According to rev-vdW-DF2, the reaction Si$_{3}$H$_{8}$* → SiH$_{3}$SiHSiH$_{3}$* + H* on Ru/Si-terminated CsCl-type RuSi(110) with 2.1 trimethylenemethane (tmm) per nm² preadsorbed (0.97 nm² cell, tmm: trimethylenemethane) (remark: the barrier may be far too high, as the path may not begin at the reactant's lowest pose) has a Si-H bond length in the transition state (breaking bond) of 3.21 angstrom, a ν$_{imag}$ of the transition state (magnitude, slab frozen) of 484 1/cm, a total net Bader charge of the adsorbed species in the TS geometry of 0.13 e and a zero-point energy correction to the forward activation energy of -0.13 eV. According to rev-vdW-DF2, the reaction SiH$_{4}$* + F* → SiH$_{3}$* + HF* on Si-terminated tetragonal MoSi$_{2}$(112) precovered with 16.9 F per nm² (1.24 nm² cell) (remark: the layer has a lower arrangement that the search missed; the surface itself rearranges; the layer rearranges into a lower form than its reference; may include a further rebuilding of the surface; the barrier may be too low, as DFT didn't follow the whole path) has a Si-H bond length in the transition state (breaking bond) of 2.00 angstrom, a H-F bond length in the transition state (forming bond) of 1.07 angstrom, a ν$_{imag}$ of the transition state (magnitude, slab frozen) of 388 1/cm, a total net Bader charge of the adsorbed species in the TS geometry of -0.06 e and a zero-point energy correction to the forward activation energy of -0.14 eV.